First-principles data

At the r2SCAN level, AsGeMgP in I2_12_12_1 shows a hole effective mass (harmonic mean over directions) of 0.259 m0, a highest zone-center phonon frequency of the computed cell of 366.0 1/cm and an E_mix (ref. MgGeP2 and MgGeAs2, both I-42d) of 4.462 meV/atom.
At the r²SCAN+D3(BJ) level, phase III nitrate of potash shows a hole effective mass (harmonic mean over directions) of 3.356 m0.
At the LDA level, Cs3La3Te2S4 in P1 (remark: doubtful) shows a hole effective mass (harmonic mean over directions) of 1.417 m0.
At the r2SCAN level, As2CdMgP2Sr4 in Pm shows a hole effective mass (harmonic mean over directions) of 0.361 m0.
According to AK13, Se5Sn2Sr4Te in C2/m has a hole effective mass (harmonic mean over directions) of 0.615 m0.
According to r²SCAN+D3(BJ), Hf2SnGeO8 in C222 has a hole effective mass (harmonic mean over directions) of 2.467 m0, a highest zone-center phonon frequency of the computed cell of 843.5 1/cm and an E_mix (ref. HfSnO4 and HfGeO4, both I-4m2) of 5.836 meV/atom.
According to LDA, magnesium boronitride in P4/mmm (remark: doubtful: the gap is so narrow that the bands may be inverted) has a hole effective mass (harmonic mean over directions) of 0.747 m0.
According to r2SCAN, Sr4HfPbO8 in P2/m has a hole effective mass (harmonic mean over directions) of 2.443 m0, a highest zone-center phonon frequency of the computed cell of 629.9 1/cm and an E_mix (ref. Sr2HfO4 and Sr2PbO4, both Pbam) of 5.493 meV/atom.
At the r2SCAN level, Ba3NbO8Ta in R3m (remark: doubtful) shows a hole effective mass (harmonic mean over directions) of 2.356 m0.
At the TM level, Al2SSe2 in Cm shows a hole effective mass (harmonic mean over directions) of 0.841 m0.
According to EV93, AlGaInP3 in Cm has a hole effective mass (harmonic mean over directions) of 0.321 m0.
At the LDA (VWN) level, TlAgSe in P4/nmm (remark: doubtful: the gap is so narrow that the bands may be inverted) shows a hole effective mass (harmonic mean over directions) of 0.561 m0.